With PBEsol, we obtain for a neutral Th vacancy in ThZrTiO6 in Cm (36-atom cell) a net spin moment of the cell of 4 μB and a largest spin moment on one atom of 0.517 μB. With r²SCAN, we obtain for neutral v_Ga (site 1 of 3) in Ga3In5Se5S3 in No. 156 (48-atom cell) (remark: doubtful: the moment doesn't fit the electron count, so bands are partly filled on this k-mesh) a net spin moment of the cell of 0.625 μB and a largest spin moment on one atom of 0.053 μB.